{"formula": "VAu4", "sg": "I4/m", "xc": "DFT (r2SCAN)", "shear elastic modulus [GPa]": 39, "E [GPa]": 108}
{"formula": "AlZnMgLiTe4", "sg": "I-4", "xc": "r²SCAN+rVV10", "shear elastic modulus [GPa]": 16, "E [GPa]": 43}
{"formula": "RuMnO4", "sg": "I41md", "xc": "DFT (r2SCAN)", "shear elastic modulus [GPa]": 117, "E [GPa]": 305}
{"formula": "NiGe(BO3)2", "sg": "R-3", "xc": "r²SCAN+U", "shear elastic modulus [GPa]": 111, "E [GPa]": 280}
{"formula": "Be36V3Ta8Mg2C30", "sg": "P4/mmm", "xc": "DFT-PBEsol", "shear elastic modulus [GPa]": 206, "E [GPa]": 475}
{"formula": "Al27Fe7N34", "sg": "C222", "xc": "DFT (r2SCAN)", "shear elastic modulus [GPa]": 112, "E [GPa]": 284}
{"formula": "Ca2MgZnAs2Cl2", "sg": "P3m1", "xc": "DFT (r2SCAN)", "shear elastic modulus [GPa]": 13, "E [GPa]": 33}
{"formula": "Be4SiP4", "sg": "P-43m", "xc": "DFT (r2SCAN)", "shear elastic modulus [GPa]": 73, "E [GPa]": 178}
{"formula": "CdBaPF", "sg": "P63mc", "xc": "DFT (r2SCAN)", "shear elastic modulus [GPa]": 27, "E [GPa]": 70}
{"formula": "PdNiB", "sg": "Pmn21", "xc": "DFT (r2SCAN)", "shear elastic modulus [GPa]": 36, "E [GPa]": 102}
{"formula": "MnCo2B2", "sg": "P-3m1", "xc": "DFT (r2SCAN)", "shear elastic modulus [GPa]": 102, "E [GPa]": 259}
{"formula": "La2SrTe4", "sg": "I-42d", "xc": "DFT (r2SCAN)", "shear elastic modulus [GPa]": 25, "E [GPa]": 63}
{"formula": "IrTi3Sc2O12", "sg": "P2", "xc": "r²SCAN+U", "shear elastic modulus [GPa]": 88, "E [GPa]": 230}
{"formula": "ReCN", "sg": "P-6m2", "xc": "DFT (r2SCAN)", "shear elastic modulus [GPa]": 233, "E [GPa]": 582}
{"formula": "Mn7Nb2Ta4H3", "sg": "R32", "xc": "DFT (r2SCAN)", "shear elastic modulus [GPa]": 93, "E [GPa]": 227}
{"formula": "IrOsTi3", "sg": "I4mm", "xc": "DFT (r2SCAN)", "shear elastic modulus [GPa]": 110, "E [GPa]": 283}
{"formula": "MnP-type PtSi", "xc": "DFT (r2SCAN)", "shear elastic modulus [GPa]": 77, "E [GPa]": 202}
{"formula": "Al3CuCo2", "sg": "P-3m1", "xc": "DFT (r2SCAN)", "shear elastic modulus [GPa]": 93, "E [GPa]": 234}
{"formula": "Tl4Ca3O9", "sg": "Cm", "xc": "DFT (r2SCAN)", "shear elastic modulus [GPa]": 42, "E [GPa]": 112}
{"formula": "Ir2FeMn5", "sg": "P4/mmm", "xc": "DFT (r2SCAN)", "shear elastic modulus [GPa]": 92, "E [GPa]": 231}
{"formula": "TlB3O5", "sg": "P212121", "xc": "r²SCAN+rVV10", "shear elastic modulus [GPa]": 18, "E [GPa]": 47}
{"formula": "AlBe2CuFe2", "sg": "P4/mmm", "xc": "DFT (r2SCAN)", "shear elastic modulus [GPa]": 82, "E [GPa]": 207}
{"formula": "VGe", "sg": "P213", "xc": "DFT (r2SCAN)", "shear elastic modulus [GPa]": 79, "E [GPa]": 204}
{"formula": "AlKSi", "sg": "P4/nmm", "xc": "DFT (r2SCAN)", "shear elastic modulus [GPa]": 19.6, "E [GPa]": 47}
{"formula": "Fe2MnO4", "sg": "Pc", "xc": "r²SCAN+U", "shear elastic modulus [GPa]": 23, "E [GPa]": 63}
{"formula": "CuPd2V", "sg": "Pmmm", "xc": "DFT (r2SCAN)", "shear elastic modulus [GPa]": 76, "E [GPa]": 199}
{"formula": "Au4Mn2Ca", "sg": "I4/mmm", "xc": "DFT (r2SCAN)", "shear elastic modulus [GPa]": 33, "E [GPa]": 90}
{"formula": "ilmenite KSbO3", "xc": "DFT (r2SCAN)", "shear elastic modulus [GPa]": 36.9, "E [GPa]": 95.5}
{"formula": "RuMnSi", "sg": "P-62m", "xc": "DFT (r2SCAN)", "shear elastic modulus [GPa]": 100, "E [GPa]": 254}
{"formula": "ordered MnGe0.5Si0.5", "sg": "P21", "xc": "DFT (r2SCAN)", "shear elastic modulus [GPa]": 91, "E [GPa]": 226}
{"formula": "Mn4CsAsTe3", "sg": "Amm2", "xc": "r²SCAN+rVV10", "shear elastic modulus [GPa]": 11, "E [GPa]": 26}
{"formula": "V2MnO4", "sg": "I41/a", "xc": "r²SCAN+U", "shear elastic modulus [GPa]": 59, "E [GPa]": 159}